{"formula": "amorphous SiO2 of low density", "case": "reaction Si-O + H2O → Si-OH + H-O of one molecule with one Si-O bond, at one 1.63 Å bond picked as typical, with the attacked Si bonded to 4 O, and the leaving O to 2 Si at an angle of 127° to the bond, before the molecule comes", "xc": "r2SCAN+rVV10", "remark": "the glass is a bond-switching model", "net atomic charge on the attacked Si (Bader) [e]": 3.26, "leaving O Bader charge [e]": -1.62}
{"formula": "organosilicate glass (SiCOH) in porous form (methyl:Si = 2:3, cell formula Si27C18O45H54)", "case": "reaction Si-CH3 + H2 → Si-H + CH4 of one molecule with one Si-CH3 bond, activated complex formed at one 1.84 Å bond taken as typical, where the attacked silicon bonds to 3 O and 1 C and the departing carbon to 3 H and 1 Si, making angles of 111°, 111° and 112° with the bond", "xc": "r2SCAN+rVV10", "remark": "the glass is a bond-switching model; other bonds change too", "net atomic charge on the attacked Si (Bader) [e]": 3.20, "leaving C Bader charge [e]": -0.52, "net atomic charge of the molecule's attacking H from Bader analysis [e]": -0.51, "Bader effective charge of the H atom that undergoes transfer [e]": 0.10}